Calculated properties

formula & space group & case & functional & remark & on-site force constant of In along the softest direction [eV/Å²] & middle eigenvalue of the on-site force-constant matrix of In [eV/Å²] & on-site force constant of In along the stiffest direction [eV/Å²] \\
\hline
4H-SiC & P63mc & In on Si's site, 4H polytype, hexagonal (h) Si site, charge -1 & DFT-HSE06 & from a small supercell, whose images affect the defect strongly & 20.9 & 21.5 & 21.5 \\